Computed values

r2SCAN gives V5TaIr2 intermetallic (space group P-4m2) a resistivity ρ at 300 K of 18 micro-ohm cm.

LDA gives CsCl-type BaTe a theoretical E_gap of 0.7 eV.

LAK gives Zr5TaIr2 intermetallic (space group P-4m2) a DOS within ~0.2 eV of E_F of 1.044 states/eV per atom.

rev-vdW-DF2 gives LaSn2Sb (lanthanum tin antimonide) (space group P4/mmm) a DOS within ~0.2 eV of E_F of 0.618 states/eV per atom.

r2SCAN predicts that Hg4ZnBeTeSe5 (space group Cm) has a theoretical E_gap of 0.2 eV.

optB88-vdW gives Cd6Te4SSe (space group Cm) (remark: doubtful: it includes the strain energy of another functional's geometry) an enthalpy of formation of -0.5 eV atom⁻¹.

PBEsol gives EuAg5 (space group F-43m) a spin polarization P close to the Fermi level of 57.86 % and a largest local magnetic moment (spin contribution) of 6.816 Bohr magnetons.

MS-PBEl predicts that MgTiN2 (magnesium titanium nitride) (space group R-3m) (under 3 GPa) has a theoretical smallest direct gap of 1.761 eV.